Calculated properties

* EtSH adsorbed on bare ZrN(100), coverage 0.73 per nm², intact: vdW-DF2 shortest S_ads–Zr_surf bond distance 2.90 Å